LaCo2As2 (I4/mmm, no. 139) was studied in DFT-r2SCAN, where its N_5d(E_F) of La in states/(eV·La atom) equals 0.44, its N_4f(E_F) of La in states/(eV·La atom) equals 0.12, its N_3d(E_F) of Co in states/(eV·Co atom) equals 0.61, its N_4s(E_F) of As in states/(eV·As atom) equals 0.030 and its N_4p(E_F) of As in states/(eV·As atom) equals 0.25.
Within DFT-r2SCAN, HfZrCoAs (P21/m, no. 11) is found to have a magnitude of the Co spin magnetic moment with spin-orbit coupling of 0.89 Bohr magnetons.
C11H8Cl2N2OS (P-1) was studied in r²SCAN+rVV10, where its elastic constant C45 equals 0.5 GPa, its elastic constant C46 equals 0.3 GPa and its elastic constant C56 equals 1.5 GPa.
Yb5Ru2O12 (C2/m, no. 12) was studied in DFT-r2SCAN, where its net magnetization equals 0.00 μ_B/atom.
Within r²SCAN+rVV10, YSe3 (C2) is found to have a cell volume per atom of 27.3 Å3/atom.
Within DFT-r2SCAN, Mo5P4 (I4/m, no. 87) is found to have a wavelength of the dip in R(λ) of 460 nm and a reflectance at the dip minimum of 48 %.
TiTa6W2 (C2/m) was studied in DFT-r2SCAN, where its ⟨q_Bader⟩(Ti) equals 1.17 e, its ⟨q_Bader⟩(Ta) equals 0.15 e and its ⟨q_Bader⟩(W) equals -1.04 e.
RbFeScF6 (C2) was studied in r²SCAN+U shifted to the HSE06 gap, where its n(0) equals 1.43, its optical dielectric constant equals 2.05, its real part of the complex refractive index at 589 nm equals 1.44, its Δn (long-wavelength limit) equals 0.017, its birefringence at 589 nm equals 0.018 and its Abbe number V_d equals 69.